Computed values

PET-MAD-S 1.6 (machine-learned potential) predicts that neutral antisite Au on the Pt sublattice (11-fold site) in Pt10AuAlP2 (#47) (28-atom cell, from the pure elements) has a formation energy of 0.84 eV.